Computed values

Calculations on gaseous W(OH)3 (name: trihydroxotungsten) with binary-encounter-Bethe (BEB) theory on G0W0 levels//ωB97X-D3(BJ) (remark: not checked against measurements; a ground state's spin is unsure) yield a peak total electron-impact ionization cross section of 12.2 Å² and an electron energy at the peak of the ionization cross section of 81 eV.
With binary-encounter-Bethe (BEB) theory on Hartree-Fock orbitals with an ωB97M-V threshold, we obtain for gaseous Mg(EtCp) (name: (ethylcyclopentadienyl)magnesium) (remark: this method missed its lab check) a peak total electron-impact ionization cross section of 19.3 Å².
Calculations on gaseous W(NtBu)(NMe2)2 (name: (tert-butylimido)bis(dimethylamido)tungsten) with binary-encounter-Bethe (BEB) theory on G0W0 levels//ωB97X-D3(BJ) (remark: not checked against measurements) yield a peak total electron-impact ionization cross section of 39.1 Å² and an electron energy at the peak of the ionization cross section of 70 eV.
Calculations on gaseous Mg(NH2)(NEt2) (name: amido(diethylamido)magnesium) with binary-encounter-Bethe (BEB) theory on G0W0 levels//ωB97X-D3(BJ) (remark: this method missed its lab check) yield a peak total electron-impact ionization cross section of 20.7 Å².
Calculations on gaseous CFClI (name: chlorofluoroiodomethyl radical) with binary-encounter-Bethe (BEB) theory on G0W0 levels//ωB97X-D3(BJ) (remark: this method missed its lab check) yield a peak total electron-impact ionization cross section of 11.1 Å².
With binary-encounter-Bethe (BEB) theory on G0W0 levels//ωB97X-D3(BJ), we obtain for gaseous S(OH)(OiPr) (name: hydroxo(isopropoxo)sulfur) (remark: this method missed its lab check) a peak total electron-impact ionization cross section of 15.8 Å².
Calculations on gaseous SO2F (name: fluorodioxosulfur) with binary-encounter-Bethe (BEB) theory on G0W0 levels//ωB97X-D3(BJ) (remark: this method missed its lab check) yield a peak total electron-impact ionization cross section of 6.52 Å².
With binary-encounter-Bethe (BEB) theory on Hartree-Fock orbitals with an ωB97M-V threshold, we obtain for gaseous ZnMe2(py) (name: dimethyl(pyridine)zinc) (remark: this method missed its lab check) a peak total electron-impact ionization cross section of 20.7 Å².
With binary-encounter-Bethe (BEB) theory on G0W0 levels//ωB97X-D3(BJ), we obtain for gaseous ZrCl3(StBu) (name: (tert-butanethiolato)trichlorozirconium) (remark: not checked against measurements) a peak total electron-impact ionization cross section of 29.8 Å² and an electron energy at the peak of the ionization cross section of 69 eV.
Calculations on gaseous GeOI (name: iodooxogermanium) with binary-encounter-Bethe (BEB) theory on Hartree-Fock orbitals with an ωB97M-V threshold (remark: this method missed its lab check; its ionization threshold is unsure) yield a peak total electron-impact ionization cross section of 9.30 Å².
With binary-encounter-Bethe (BEB) theory on Hartree-Fock orbitals with an ωB97M-V threshold, we obtain for gaseous BiF (name: bismuth monofluoride) (remark: this method missed its lab check) a peak total electron-impact ionization cross section of 5.55 Å².
With binary-encounter-Bethe (BEB) theory on Hartree-Fock orbitals with an ωB97M-V threshold, we obtain for gaseous Sb(NMe2)2 (name: bis(dimethylamido)antimony) (remark: this method missed its lab check) a peak total electron-impact ionization cross section of 20.1 Å².
With binary-encounter-Bethe (BEB) theory on Hartree-Fock orbitals with an ωB97M-V threshold, we obtain for gaseous Sn(OH)(dmap) (name: (1-dimethylamino-2-propoxo)(hydroxo)tin) (remark: this method missed its lab check) a peak total electron-impact ionization cross section of 21.6 Å².
Calculations on gaseous BH2(NHMe) (name: (methylamino)borane) with binary-encounter-Bethe (BEB) theory on G0W0 levels//ωB97X-D3(BJ) (remark: this method missed its lab check) yield a peak total electron-impact ionization cross section of 8.11 Å².
Calculations on gaseous GaCl (name: gallium monochloride) with binary-encounter-Bethe (BEB) theory on G0W0 levels//ωB97X-D3(BJ) (remark: this method missed its lab check) yield a peak total electron-impact ionization cross section of 6.95 Å².
Calculations on gaseous SnH(NMe2) (name: (dimethylamido)hydridotin) with binary-encounter-Bethe (BEB) theory on G0W0 levels//ωB97X-D3(BJ) (remark: this method missed its lab check) yield a peak total electron-impact ionization cross section of 13.7 Å².
Calculations on gaseous IrCp(PF3) (name: (cyclopentadienyl)(trifluorophosphine)iridium) with binary-encounter-Bethe (BEB) theory on G0W0 levels//ωB97X-D3(BJ) (remark: not checked against measurements; a ground state's spin is unsure) yield a peak total electron-impact ionization cross section of 25.0 Å² and an electron energy at the peak of the ionization cross section of 79 eV.
Calculations on gaseous RuOCl2 (name: dichlorooxoruthenium) with binary-encounter-Bethe (BEB) theory on G0W0 levels//ωB97X-D3(BJ) (remark: not checked against measurements; a ground state's spin is unsure) yield a peak total electron-impact ionization cross section of 13.2 Å² and an electron energy at the peak of the ionization cross section of 76 eV.
With binary-encounter-Bethe (BEB) theory on G0W0 levels//ωB97X-D3(BJ), we obtain for gaseous Zn(O2CH) (name: (formato)zinc) (remark: this method missed its lab check) a peak total electron-impact ionization cross section of 8.15 Å².
With binary-encounter-Bethe (BEB) theory on G0W0 levels//ωB97X-D3(BJ), we obtain for gaseous IrCl2(NH2) (name: amidodichloroiridium) (remark: not checked against measurements) a peak total electron-impact ionization cross section of 16.8 Å² and an electron energy at the peak of the ionization cross section of 70 eV.
With binary-encounter-Bethe (BEB) theory on G0W0 levels//ωB97X-D3(BJ), we obtain for gaseous TiCl3(hmds) (name: (bis(trimethylsilyl)amido)trichlorotitanium) (remark: not checked against measurements) a peak total electron-impact ionization cross section of 41.4 Å² and an electron energy at the peak of the ionization cross section of 70 eV.
Calculations on gaseous BHBr2 (name: dibromoborane) with binary-encounter-Bethe (BEB) theory on G0W0 levels//ωB97X-D3(BJ) (remark: this method missed its lab check) yield a peak total electron-impact ionization cross section of 10.6 Å².
With binary-encounter-Bethe (BEB) theory on G0W0 levels//ωB97X-D3(BJ), we obtain for gaseous ZrCl3(Me-amd) (name: trichloro(N,N'-dimethylacetamidinato)zirconium) (remark: not checked against measurements) a peak total electron-impact ionization cross section of 29.9 Å² and an electron energy at the peak of the ionization cross section of 72 eV.
With binary-encounter-Bethe (BEB) theory on Hartree-Fock orbitals with an ωB97M-V threshold, we obtain for gaseous BMe3(NH3) (name: amminetrimethylboron) (remark: this method missed its lab check) a peak total electron-impact ionization cross section of 14.8 Å².